DFT results

| Compound | Symmetry | Case | Functional | Remark | Result |
|---|---|---|---|---|---|
| BF<sub>3</sub>/a-SiO<sub>2</sub> with 4.1 surface OH groups per nm² | - | coverage 0.69 per nm², reacted: split into BF2 (on O) and F (on Si), 1 B-F bond opened | ωB97M-V//r2SCAN+rVV10 | the same calculation in r2SCAN+rVV10 missed its lab check; one small patch, and a learned potential made the glass; the surface is metastable, as it has a lower form; other products may be lower | reactive adsorption energy from the gas (negative if exothermic) -1.43 eV |
| amorphous HfO2 with 6.7 OH per nm² | - | HfCl4 adsorbed on a full inhibitor layer of ethanol (bound by EtOH + OH* → C2H5O* + H2O; 5.9 per nm²), less one molecule per cell,, 1.19 nm² cell | transition-state theory on rev-vdW-DF2//r2SCAN+rVV10 | not checked against measurements; it binds more strongly between the inhibitors; one patch of a glass that a learned potential made; rates may be too high at low temperature; with estimated vibrations | Arrhenius activation energy of molecular desorption (250 °C) 0.40 eV; log10 of the rate constant of molecular desorption in s⁻¹ (150 °C) 11.6; log10 of the rate constant of molecular desorption in s⁻¹ (250 °C) 12.6 |
| AlIr | Pm-3m | freestanding (110) thin film (t = 0.21 nm), 1 monolayer, 300 K, transport along [001] | PBEsol on rescaled r2SCAN geometries | not checked against measurements | ballistic conductance per width (Fermi level shifted by -0.2 eV) 5.37 G₀/nm; ballistic conductance per width (Fermi level shifted by -0.1 eV) 5.30 G₀/nm; ballistic conductance per width (Fermi level shifted by +0.1 eV) 4.75 G₀/nm; ballistic conductance per width (Fermi level shifted by +0.2 eV) 3.46 G₀/nm |
| parallel-stacked bilayer WS<sub>2</sub> at the midpoint of the sliding path from AbA BcB to AbA CaC | - | -2% in-plane biaxial strain, sites labeled bottom to top, uppercase for anions and lowercase for cations | r2SCAN+rVV10 | not checked against measurements | energy relative to AbA BcB stacking 12.68 meV per unit cell; interlayer spacing between the facing atomic planes 3.259 Å |